First-principles data

1. Cs₂Si₂O₃S₂ in Cmc2₁: r²SCAN+rVV10 calculated energy gap 4.28 eV